Computed values

| Formula | Symmetry | Method | Intrinsic resistivity at 300 K [micro-ohm cm] |
|---|---|---|---|
| TbNi3CuB | P6/mmm | r²SCAN | 15.8 |
| Ti3AsN | Cmcm | r²SCAN | 45.1 |
| monoclinic Nb₂Te₂Se | No. 11 | r²SCAN | 327.4 |
| Ca2Pt7InP3 | I-4m2 | r²SCAN | 73.0 |
| monoclinic YPt₈P₂ | No. 12 | r²SCAN | 33.3 |
| orthorhombic Y₂RhSi | No. 38 | r²SCAN | 75.4 |
| D022 VNi₃ | - | GGA-PBEsol | 13.9 |
| orthorhombic Ni₃RhSi₄ | No. 31 | r²SCAN | 28.1 |
| monoclinic Hf₃ZrN₂ | No. 6 | r²SCAN | 31.0 |
| Sc3ZnGa3 | Cmcm | r²SCAN | 72.3 |
| orthorhombic HoNi₅B₂ | No. 71 | r²SCAN | 16.3 |
| Ta3SiC | Cmcm | GGA-PBEsol | 34.9 |
| tetragonal Tb₂PtAl₄Ge₂ | No. 139 | r²SCAN | 31.4 |
| orthorhombic Sr₂Ag₅Cd₅ | No. 65 | r²SCAN | 13.3 |
| CaCuAl4 | Cmcm | r²SCAN | 15.3 |
| tetragonal Hf₄ZrN₅ | No. 87 | r²SCAN | 17.9 |